Simulation summary

We ran HSE06 on r2SCAN geometries on an In atom (bonded to 6 O; 3.60 Å from the defect) at an O vacancy holding two H (charge +2; as one H on metal and a hydroxyl; the missing O was bonded to 2 Ga and 1 Zn; nearest metals Ga at 1.8 Å, Ga at 1.9 Å, Zn at 2.5 Å, Zn at 3.9 Å and Ga at 3.9 Å) in amorphous InGaZnO$_{4}$ (a-InGaZnO$_{4}$) (remark: such values missed their lab check, which had only other elements; a learned potential made the glass) and found that its QCC C_Q for In-115 is -130 MHz.